Calculations on Cs2TeI6 in Fm-3m, no. 225 with HSE06 hybrid DFT yield a Poisson's ratio νH in the Hill approximation of 0.272, a longitudinal acoustic velocity (polycrystalline average) of 1.712 km s⁻¹, a vt (polycrystal) of 0.958 km s⁻¹ and a θD from the mean sound velocity of 87.50 K. Calculations on Ti3W5 in Im-3m with GGA-PBEsol yield a Poisson's ratio νH in the Hill approximation of 0.379, a longitudinal acoustic velocity (polycrystalline average) of 4.724 km s⁻¹, a vt (polycrystal) of 2.086 km s⁻¹ and a θD from the mean sound velocity of 281.2 K. With GGA-PBEsol, we obtain for sodium barium zinc antimonide (NaBaZnSb) in F-43m, no. 216 a Poisson's ratio νH in the Hill approximation of 0.297, a longitudinal acoustic velocity (polycrystalline average) of 3.069 km s⁻¹, a vt (polycrystal) of 1.650 km s⁻¹ and a θD from the mean sound velocity of 176.7 K. Calculations on Ta6IrRh in Pm-3 with GGA-PBEsol yield a Poisson's ratio νH in the Hill approximation of 0.288, a longitudinal acoustic velocity (polycrystalline average) of 4.934 km s⁻¹, a vt (polycrystal) of 2.690 km s⁻¹ and a θD from the mean sound velocity of 349.5 K. With GGA-PBEsol, we obtain for Cs2SiH6 in Fm-3m, no. 225 a Poisson's ratio νH in the Hill approximation of 0.287, a longitudinal acoustic velocity (polycrystalline average) of 3.049 km s⁻¹, a vt (polycrystal) of 1.667 km s⁻¹ and a θD from the mean sound velocity of 219.1 K. Measurements on KTaO3 (Pm-3m) find a Poisson's ratio of 0.27 and a Debye temperature of 594 K (cubic perovskite, from elastic constants). With HSE06 hybrid DFT, we obtain for KTaO3 in Pm-3m (started as Pm-3m) a Poisson's ratio νH in the Hill approximation of 0.234, a longitudinal acoustic velocity (polycrystalline average) of 7.522 km s⁻¹, a vt (polycrystal) of 4.431 km s⁻¹ and a θD from the mean sound velocity of 626.9 K. With GGA-PBEsol, we obtain for TaRuCu4 intermetallic in F-43m, no. 216 a Poisson's ratio νH in the Hill approximation of 0.330, a longitudinal acoustic velocity (polycrystalline average) of 5.345 km s⁻¹, a vt (polycrystal) of 2.694 km s⁻¹ and a θD from the mean sound velocity of 388.6 K. Calculations on titanium germanide (Ti3Ge) in Pm-3n, no. 223 with SG4 yield a Poisson's ratio νH in the Hill approximation of 0.304, a longitudinal acoustic velocity (polycrystalline average) of 6.103 km s⁻¹, a vt (polycrystal) of 3.235 km s⁻¹ and a θD from the mean sound velocity of 431.4 K. With r2SCAN meta-GGA, we obtain for V6SnPb intermetallic in Pm-3, no. 200 (remark: doubtful) a Poisson's ratio νH in the Hill approximation of 0.436. Calculations on Sr3CaO in Pm-3m with r2SCAN meta-GGA yield a Poisson's ratio νH in the Hill approximation of 0.309. Calculations on titanium boride (TiB12) in Fm-3m, no. 225 with r2SCAN meta-GGA yield a Poisson's ratio νH in the Hill approximation of 0.174, a longitudinal acoustic velocity (polycrystalline average) of 12.77 km s⁻¹, a vt (polycrystal) of 8.017 km s⁻¹ and a θD from the mean sound velocity of 1336 K. Calculations on ZnPo in F-43m with HSE06 hybrid DFT yield a Poisson's ratio νH in the Hill approximation of 0.295, a longitudinal acoustic velocity (polycrystalline average) of 3.053 km s⁻¹, a vt (polycrystal) of 1.647 km s⁻¹ and a θD from the mean sound velocity of 172.3 K. With DFT-LDA, we obtain for LiNbRuSi in F-43m a Poisson's ratio νH in the Hill approximation of 0.291, a longitudinal acoustic velocity (polycrystalline average) of 6.770 km s⁻¹, a vt (polycrystal) of 3.675 km s⁻¹ and a θD from the mean sound velocity of 517.4 K. Measurements on InN (P63mc) find a Debye temperature of 660 K (calorimetric, fit over narrow temperature range, heat capacity Debye fit). With GGA-PBEsol, we obtain for B1 InN a Poisson's ratio νH in the Hill approximation of 0.255, a longitudinal acoustic velocity (polycrystalline average) of 6.123 km s⁻¹, a vt (polycrystal) of 3.510 km s⁻¹ and a θD from the mean sound velocity of 499.3 K. Calculations on lead telluride (PbTe2) in Pa-3, no. 205 with r2SCAN meta-GGA yield a Poisson's ratio νH in the Hill approximation of 0.395, a longitudinal acoustic velocity (polycrystalline average) of 2.534 km s⁻¹, a vt (polycrystal) of 1.056 km s⁻¹ and a θD from the mean sound velocity of 105.2 K. Calculations on cubic NaTaO3 in Pm-3m, no. 221 with DFT-LDA yield a Poisson's ratio νH in the Hill approximation of 0.270, a longitudinal acoustic velocity (polycrystalline average) of 7.392 km s⁻¹, a vt (polycrystal) of 4.147 km s⁻¹ and a θD from the mean sound velocity of 598.7 K. Calculations on lutetium tin carbide (Lu3SnC) in Pm-3m, no. 221 with r2SCAN meta-GGA yield a Poisson's ratio νH in the Hill approximation of 0.191, a longitudinal acoustic velocity (polycrystalline average) of 4.404 km s⁻¹, a vt (polycrystal) of 2.722 km s⁻¹ and a θD from the mean sound velocity of 322.5 K. With HSE03, we obtain for niobium antimonide (NbSb) in P213, no. 198 a Poisson's ratio νH in the Hill approximation of 0.271, a longitudinal acoustic velocity (polycrystalline average) of 5.365 km s⁻¹, a vt (polycrystal) of 3.007 km s⁻¹ and a θD from the mean sound velocity of 368.6 K. With r2SCAN meta-GGA, we obtain for ordered Hf3Sn0.5Si0.5 in Pm-3, no. 200 a Poisson's ratio νH in the Hill approximation of 0.314, a longitudinal acoustic velocity (polycrystalline average) of 3.883 km s⁻¹, a vt (polycrystal) of 2.021 km s⁻¹ and a θD from the mean sound velocity of 245.9 K. Calculations on Cs2PtBr6 in Fm-3m (on the lattice of Cs2NpBr6) with r2SCAN meta-GGA yield a Poisson's ratio νH in the Hill approximation of 0.192, a longitudinal acoustic velocity (polycrystalline average) of 1.578 km s⁻¹, a vt (polycrystal) of 0.975 km s⁻¹ and a θD from the mean sound velocity of 94.58 K. Calculations on cesium sodium gallium bromide (Cs2NaGaBr6) in Fm-3m, no. 225 with r2SCAN meta-GGA yield a Poisson's ratio νH in the Hill approximation of 0.256, a longitudinal acoustic velocity (polycrystalline average) of 2.887 km s⁻¹, a vt (polycrystal) of 1.654 km s⁻¹ and a θD from the mean sound velocity of 170.7 K. With GGA-PBEsol, we obtain for LaPt4Ag intermetallic in F-43m, no. 216 a Poisson's ratio νH in the Hill approximation of 0.327, a longitudinal acoustic velocity (polycrystalline average) of 4.185 km s⁻¹, a vt (polycrystal) of 2.121 km s⁻¹ and a θD from the mean sound velocity of 269.6 K. With r2SCAN meta-GGA, we obtain for MgAu2Al intermetallic in Fm-3m, no. 225 a Poisson's ratio νH in the Hill approximation of 0.378, a longitudinal acoustic velocity (polycrystalline average) of 3.765 km s⁻¹, a vt (polycrystal) of 1.667 km s⁻¹ and a θD from the mean sound velocity of 219.5 K. Calculations on quaternary Heusler CrFeCoGe with DFT-LDA yield a Poisson's ratio νH in the Hill approximation of 0.387. With HSE06 hybrid DFT, we obtain for WNi7 in P-6m2 a Poisson's ratio νH in the Hill approximation of 0.339, a longitudinal acoustic velocity (polycrystalline average) of 5.626 km s⁻¹, a vt (polycrystal) of 2.776 km s⁻¹ and a θD from the mean sound velocity of 417.1 K. With HSE06 hybrid DFT, we obtain for Mo7Ru intermetallic in Im-3m, no. 229 (same cell size and shape as V7Ru) a Poisson's ratio νH in the Hill approximation of 0.332, a longitudinal acoustic velocity (polycrystalline average) of 8.062 km s⁻¹, a vt (polycrystal) of 4.040 km s⁻¹ and a θD from the mean sound velocity of 574.5 K. Calculations on WRu2Zn intermetallic in Fm-3m, no. 225 with HSEsol yield a Poisson's ratio νH in the Hill approximation of 0.293, a longitudinal acoustic velocity (polycrystalline average) of 6.064 km s⁻¹, a vt (polycrystal) of 3.282 km s⁻¹ and a θD from the mean sound velocity of 456.5 K. Calculations on lithium titanium niobium oxide (Li2Ti3NbO8) in P4332, no. 212 with r2SCAN meta-GGA yield a Poisson's ratio νH in the Hill approximation of 0.306, a longitudinal acoustic velocity (polycrystalline average) of 7.236 km s⁻¹, a vt (polycrystal) of 3.822 km s⁻¹ and a θD from the mean sound velocity of 574.7 K. Calculations on CoRuAgCu in Pmm2 with r2SCAN meta-GGA yield a Poisson's ratio νH in the Hill approximation of 0.349, a longitudinal acoustic velocity (polycrystalline average) of 4.888 km s⁻¹, a vt (polycrystal) of 2.352 km s⁻¹ and a θD from the mean sound velocity of 329.4 K. Calculations on RhLi7 intermetallic in Fm-3m, no. 225 with SG4 yield a Poisson's ratio νH in the Hill approximation of 0.326, a longitudinal acoustic velocity (polycrystalline average) of 4.542 km s⁻¹, a vt (polycrystal) of 2.308 km s⁻¹ and a θD from the mean sound velocity of 310.2 K. With r2SCAN meta-GGA, we obtain for VFeCoAg intermetallic in Pmmm, no. 47 (remark: doubtful: it relaxed to a cell whose proportions differ from the given one's by over 8%) a Poisson's ratio νH in the Hill approximation of 0.278, a longitudinal acoustic velocity (polycrystalline average) of 4.792 km s⁻¹, a vt (polycrystal) of 2.659 km s⁻¹ and a θD from the mean sound velocity of 369.3 K. Calculations on hafnium gold nitride (Hf3AuN) in Pm-3m, no. 221 with GGA-PBEsol yield a Poisson's ratio νH in the Hill approximation of 0.291, a longitudinal acoustic velocity (polycrystalline average) of 4.585 km s⁻¹, a vt (polycrystal) of 2.489 km s⁻¹ and a θD from the mean sound velocity of 324.8 K.